Calculated properties

crystal  symmetry  case  theory  E_vac − E_F [eV]
Ge3Te4  R-3m  (01-15) surface plane  r2SCAN+D4  4.60